Calculated properties

1. MgPbTi2O6 (Pmm2, #25): PBEsol Debye temperature ΘD from the average sound velocity 293.4 K
2. Ga3P2As (C2/m, #12): HSE12 theoretical minimum direct band gap 1.915 eV
3. Y2InSe (R-3m): WC electronic density of states near the Fermi level (within about 0.2 eV) 0.464 states/eV per atom, mean carrier speed at the Fermi energy 4.831 10⁵ m/s
4. In3As2N (I-4m2): PET-OMAD-S (machine-learned potential) bulk modulus B 71 GPa
5. SnSi7 (P3m1, #156), (0001) plane strained biaxially by +1.2%: revTPSS theoretical electronic band gap 0.00 eV
6. ScRu2GeP (I4mm, #107): HSE06 elastic tensor component C33 300.8 GPa, elastic tensor component C44 64.96 GPa, VRH Poisson's ratio 0.298, longitudinal acoustic velocity (polycrystalline average) 6.350 km s⁻¹, polycrystalline transverse sound velocity 3.407 km s⁻¹, Debye temperature ΘD from the average sound velocity 454.0 K
7. Zn5S3Se2 (R-3m, #166): r²SCAN frequency of the lowest Γ-point optical mode (negative values denote imaginary frequencies) -86.55 cm-1
8. Sc6InGa2S3 (C2/m, #12): vdW-DF3-opt2 electronic density of states near the Fermi level (within about 0.4 eV) 0.470 states/eV per atom
9. Sc3RuGa3Ge2 (P-62m): LDA electronic density of states near the Fermi level (within about 0.2 eV) 0.312 states/eV per atom
10. Sr4BaTe5 (I4/mmm): AM05 theoretical electronic band gap 1.65 eV
11. Co2CrSe4 (P-42m, #111): r2SCAN+rVV10 (remark: doubtful) total magnetic moment per atom 0.52 μB per atom
12. ZnSiAs2 (R3m): r²SCAN (remark: without LO-TO splitting) ω_max(Γ) 441 cm-1
13. Ga4Br3Cl (Cm, #8): rVV10 GH 10.63 GPa, isotropic Young's modulus in the Voigt–Reuss–Hill (VRH) scheme 26.59 GPa, frequency of the highest optical mode at Γ in the computed cell 292.9 cm-1, GaCl–GaBr mixing energy (Cmcm endmembers as reference) 2.339 meV per atom, VRH Poisson's ratio 0.251
14. GaVO4 (gallium orthovanadate) (Cmcm, #63): r²SCAN formation energy -2.36 eV atom⁻¹
15. ZrNiGe (P63mc, #186): r²SCAN (remark: doubtful) basal-plane resistivity due to electron-phonon scattering at room temperature 30.55 micro-ohm cm, 300 K lattice-scattering resistivity along c 97.64 micro-ohm cm, electron-phonon coupling strength λ 0.300, electronic mean free path at room temperature 51.81 nm
16. Ag3AlB8 (P6/mmm, #191): PBEsol electronic density of states near the Fermi level (within about 0.4 eV) 0.235 states/eV per atom